Computed values

ScAlN2 in P2/m | DFT (PBEsol) | average volume per atom: 9.8 Å³ per atom
MnFe2Pt3Ni6 in Pmm2, #25 | DFT (r2SCAN) | total magnetic moment per atom: 1.32 μB/atom
titanium dioxide (TiO2) in P3_221, #154 | DFT (PBE) (remark: doubtful) | harmonic mean of the directional hole effective masses: 1.658 m0; vs measured: TiO2 (anatase, I41/amd): hole mass 0.8 m_e (298 K)
KH2PO3Te in Cm, #8, +2.4% uniaxial strain along [010], other dimensions held | HSE06@PBE | calculated Eg (direct): 4.121 eV
AlIn2GaO6 in R3 | DFT-LDA (remark: doubtful) | harmonic mean of the directional hole effective masses: 1.792 m0
CoNi4Si10 in C2/m, #12, +3% uniaxial strain along [010] | MACE-MPA-0 (machine-learned potential) | average volume per atom: 13.5 Å³ per atom
rock-salt scandium phosphide in Fm-3m, #225 | r²SCAN+SOC | mean density of states in a window of roughly ±0.2 eV centred on EF: 0.103 states/eV per atom
InBAl2N4 in P-42m, #111 | DFT (PBEsol) | softest optical mode frequency at q = 0 (negative if unstable): 206.2 cm-1 | average electronic part of the relative permittivity: 5.924 | n∞ (orientational average): 2.434
BiSbS3, sheet, +1.5% uniaxial strain in its plane, at right angles to a shortest lattice vector, other dimensions held | DFT (PBEsol) | ΔE vs. the undeformed cell: 1.377 meV/atom | in-plane uniaxial stress (+ tensile, − compressive): 1.141 N/m
Ta5W5N12 in P321, #150 | DFT (PBE) | calculated band gap: 0.00 eV
W2RuAl5 in P4/mmm, #123 | DFT (PBEsol) | average volume per atom: 14.8 Å³ per atom
Fe6SnGe2Si3 in P3m1, #156, +3.6% uniaxial strain along [0001] | SevenNet-0 (machine-learned potential) | ΔE vs. the undeformed cell: 8.518 meV/atom | uniaxial stress (tension positive): 5.770 GPa